Formula  Symmetry  Method  Remark  Result  experiment
monoclinic lanthanum scandium gallium oxide (La2ScGaO6)  P21/c  r2SCAN  -  calculated band-gap energy 4.85 eV  -
cubic titanium indium carbide (Ti3InC4)  Pm-3m  r2SCAN  -  volumetric mass density 5.77 g cm⁻³; energy relative to competing phases 576 meV per atom; cohesion energy 6.02 eV per atom; DOS at E_F 0.24 per eV per atom  -
tetragonal thulium silver sulfide (TmAgS2)  I41md  r2SCAN  -  formation enthalpy -1.55 eV per atom  -
orthorhombic titanium molybdenum silicide (TiMoSi)  Pnma  r2SCAN  -  magnetic moment per atom 0.00 Bohr magnetons per atom  -
tetragonal nickel iron oxide (NiFe2O4)  P4122  r2SCAN+rVV10  -  volumetric mass density 5.48 g cm⁻³; energy relative to competing phases -37 meV per atom; cohesion energy 5.36 eV per atom  NiFe2O4 (spinel, Fd-3m): density = 5.38 g/cm³ (X-ray density)
orthorhombic erbium aluminum sulfide (Er4AlS2)  Cmcm  r2SCAN  -  volumetric mass density 7.71 g cm⁻³; energy relative to competing phases 11 meV per atom; DOS at E_F 0.57 per eV per atom  -
(100)-oriented tetragonal MgGeTeO6 surface  P42nm  r2SCAN+rVV10  -  ionization potential (IP) 8.25 eV  -
monoclinic PdSeO4  C2/c  r2SCAN  -  magnetic moment per atom 0.00 Bohr magnetons per atom  -
orthorhombic intermetallic HfIrCu  Cmcm  r2SCAN  -  V/N 16.0 Å3/atom  -
monoclinic MgCu2SiSe3S  Cm  r2SCAN  -  formation energy of the most stable exchange antisite pair 0.34 eV  -
tetragonal SmOI  P4/nmm  r2SCAN+rVV10  4f levels left out  calculated minimum direct band gap 4.14 eV  -
cubic intermetallic Li3Au  Fm-3m  r2SCAN+rVV10  -  volumetric mass density 5.99 g cm⁻³; energy relative to competing phases -7 meV per atom; cohesion energy 2.52 eV per atom; DOS at E_F 0.30 per eV per atom  -